First-principles data

We ran r²SCAN on an O-vacancy defect with 2 added F near the interface of amorphous SiO₂ on amorphous InGaZnO₄, model 2 (at a depth of 2.3 Å in amorphous InGaZnO₄ from interface 1) (remark: one site in one model; shallow levels aren't counted) and found that its stable charge across the gap of amorphous InGaZnO4 is 0.00 e.
We ran r²SCAN on interstitial hydrogen near the interface between amorphous Al₂O₃ and the underlying amorphous InGaZnO₄ (distance to interface 1 = 4.7 Å, in a-InGaZnO₄, CN(O) = 1 at q = +1, CN(In) = 1 and CN(Zn) = 1 at q = -1) (remark: one site in one model; shallow levels aren't counted; includes a wider rearrangement of the stack) and found that its stable charge across the gap of amorphous InGaZnO4 is 1 e.
When an O vacancy near the interface of amorphous HfO2 on amorphous InGaZnO4 (5.1 Å into the amorphous InGaZnO4 from interface 1, at a site bonded to 2 Ga + 1 In + 1 Zn) is calculated with HISS (remark: one site in one model; shallow levels aren't counted; the defect moves or rebonds away from this site; a lower structure may be missing), the stable charge across the gap of amorphous InGaZnO4 is 2 e.